Simulation summary

We ran optB88-vdW on a neutral Ti-on-Mo antisite (next to 8 Mo) in Ti2VMo5 (space group I4/mmm) (32-atom cell, from the pure elements) (remark: doubtful: it includes the strain energy of another functional's geometry) and found that its formation energy is 0.25 eV.

When neutral O in an interstitial position (O_i) in CsCl-type CaPd (space group No. 221) (32-site supercell, μ_Ca at the Ca-rich limit) is calculated with DFT-PBEsol, the formation energy is -3.66 eV.

We ran MACE-MPA-0 (machine-learned potential) on a neutral native La interstitial (La_i) in La2AsSe (space group No. 166) (vs. pure elements, 28 atoms/cell) and found that its formation energy is 4.13 eV.

We ran DFT-r2SCAN on a neutral missing O atom (VO) (site 2 of 3) in IrAgBi2O8 (space group No. 10) (vs. pure elements, 24 atoms/cell) and found that its formation energy is 1.46 eV.